Simulation summary

r2SCAN gives Ga$_2$NAs (R3m, #160) (at 3 GPa) a density of states N(E) averaged over approximately E$_F$ ± 0.2 eV of 0.106 states/eV per atom, a bulk resistivity × MFP, directional mean of 55.97 10⁻¹⁶ Ω m² and an in-plane ρλ product of 44.98 10⁻¹⁶ Ω m².
PBEsol gives PbGeSi$_3$ (R3m, #160) a mean atomic volume of 23.9 Å³/atom.
r2SCAN predicts that iron monoaluminide (FeAl) (Imma, #74) (+2% biaxial strain in the (001) plane) has a net magnetic moment μ of 1.12 Bohr magnetons per atom.
PET-OMAD-S (machine-learned potential) predicts that ordered Ga$_{0.4}$Al$_{0.6}$P$_{0.6}$As$_{0.4}$ (Imm2, #44) (remark: without LO-TO splitting) has a maximum zone-center phonon frequency (no LO-TO splitting) of 423 cm^-1.
HSE06 predicts that HfTaNb$_2$N$_4$ (P4mm, #99) has a density of states N(E) averaged over approximately E$_F$ ± 0.2 eV of 0.336 states/eV per atom.
PBEsol+SOC predicts that Fe$_2$Ni$_3$Au (P4/mmm, #123) (on the lattice of Fe2Ni3Cu) has a net magnetic moment μ of 1.10 Bohr magnetons per atom.
r2SCAN gives zinc-blende AlAs (F-43m) (+1.5% biaxial strain in the (110) plane) an elastic strain energy of 5.129 meV atom⁻¹ and a mean biaxial stress (tension positive) of 2.358 GPa.
r2SCAN gives GaAl3N2P2 (P3m1) a lowest optical phonon frequency at Γ (imaginary shown as negative) of 84.90 cm^-1.